DFT results

When In4Se5S in Cm (+2.4% uniaxial strain along [010], other dimensions held) is calculated with GLLB-SC, the computed band gap is 1.33 eV.

When Ca1 O2 in C2/c ((001)-plane biaxial strain: -1.5%) is calculated with r2SCANh, the computed band gap is 4.68 eV.

When Al2 Rh1 Ti1 in P-6m2 is calculated with HSE06, the computed band gap is 0.00 eV.

We ran HSEsol on Ba6HfO8 in Fm-3m (at 1 GPa) and found that its computed band gap is 3.79 eV.

We ran HSE06 on Ba2 O9 V3 in P21 (+1.5% uniaxial deformation along [001]) and found that its computed band gap is 2.84 eV.

When ordered Sc0.5In0.5N in Pmmn (pressurized to 4 GPa) is calculated with r2SCAN, the computed band gap is 2.20 eV.

We ran rVV10 on Hf1 S4 Te1 in C2/m and found that its computed band gap is 0.93 eV.

We ran HSE06 on C1 N2 Ti1 V2 in Cm and found that its computed band gap is 0.00 eV.

Experiment gives unstrained AgAlTe2 (chalcopyrite, I-42d) a band gap of 2.2 eV. When chalcopyrite AgAlTe2 ((110)-plane biaxial strain: -0.8%) is calculated with HISS+SOC, the computed band gap is 2.28 eV.

When Co2 Ni1 Sn2 in R3m is calculated with r2SCAN+rVV10, the computed band gap is 0.00 eV.

We ran HSE06 on Al4 Ru1 in P-6m2 and found that its computed band gap is 0.00 eV.

When Br4 C6 O6 Ru2 in C2/m (pressurized to 0.5 GPa) is calculated with DSH, the computed band gap is 5.19 eV.